DFT results

Formula, Space group, System, Functional, Remark, "S (q = +1, from the q = 0 geometry)", "Effective phonon energy at charge +1, +1/0 configuration coordinate [meV]", "Effective phonon energy at charge 0, +1/0 configuration coordinate [meV]", FWHM at 0 K of the luminescence from hole capture by a centre of charge 0 [eV]
α-quartz SiO2, P3_221, "Al–vacancy complex (Al_Si–v_O), net spin 0 μB at charge +1 and 1 μB at charge 0, in a metastable form at charge 0", DFT (r2SCAN), one charge is never the lowest (negative U); one vibration describes it poorly; such values missed their lab check, 57, 26, 37, 0.67